Calculated properties

rev-vdW-DF2 run on Si3H8 adsorbed on Si-terminated tetragonal WSi2(112) precovered with 4.8 CH3 per nm², 1.24 nm² cell finished: d_max(Si-H) within the adsorbate = 1.50 Å, d_Si–Si of the adsorbed species = 2.35 Å